## monoclinic O2Zr, defect pair of a Ta dopant on a Zr site and a Sc dopant on a Zr site, charge 0, atom: Ta with 7 O at 1.94 to 2.24 Å, part of the defect
PBEsol ΔSCF on r²SCAN geometries results
remark: such values missed their lab check, which had only other elements; the frozen core may make Ta's shifts 10 to 20% too large
core-level Ta 4f binding-energy shift (relative to Ta on Zr's site at charge +1): -0.23 eV